GeSiC (Imm2), +1% biaxial strain in the (001) plane
functional: GFN1-xTB (tight binding)
remark: doubtful: the gap is so narrow that the bands may be crossed or inverted
computed E_g^dir: 0.036 eV

AlBN2 (P3m1, no. 156), (0001) in-plane biaxial strain of -1.2%
functional: DFT-LDA
computed E_g^dir: 5.194 eV

barium aluminum tantalate (P4/mmm, no. 123)
functional: DFT (PBEsol)
remark: doubtful
hole eff. mass (directional harmonic avg.): 1.335 m_0

Na2BaV2O7 (Cmcm)
functional: r2SCAN meta-GGA
computed band gap on the k-point mesh, which may exceed the true gap (0 if below 0.1 eV): 0.35 eV

AgBiPCl, sheet, +2% biaxial strain in its plane
functional: MACE-MPA-0 (machine-learned potential)
strain energy: 2.631 meV/atom
average in-plane stress σ_2D (+ tensile, − compressive): 0.605 N/m

ordered In0.5Al0.5N (I-42d, no. 122)
functional: PET-OMAD-S (machine-learned potential)
formation energy per atom: -0.73 eV/atom

chromium nitride (P63/mmc, no. 194), same cell size and shape as MoN
functional: r2SCAN meta-GGA
net spin moment: 1.50 μB/atom

Ni3PdGe2Si2 (Pm, no. 6), (100) in-plane biaxial strain of +1.6%
functional: PBE+rVV10L
remark: doubtful
strain energy: 4.842 meV/atom

Al2MnTe4 (I-42m, no. 121), under +3.6% shear between [001] and [100]
functional: DFT (PBEsol)
m_e*: 0.71 m_0

titanium disulfide (P-3m1, no. 164), (0001) in-plane biaxial strain of +3%
functional: PBE+D3(BJ)
out-of-plane strain normal to (0001): -1.136 %

AlGaO3 (R-3c, no. 167)
functional: PBE+D3(BJ)
lowest zone-centre optic mode frequency (negative when imaginary): -154.6 cm-1

Cd2Pt (Fm-3m, no. 225)
functional: MACE-MPA-0 (machine-learned potential)
formation energy per atom: -0.24 eV/atom